DFT results

compound	space group	functional	remark	result
rock-salt TiN	Fm-3m	DFT (LDA)	-	density of states within about 0.4 eV of the Fermi energy 0.396 states/eV per atom
rhombohedral elemental antimony	-	DFT-PBE	doubtful	density of states within about 0.2 eV of the Fermi energy 0.071 states/eV per atom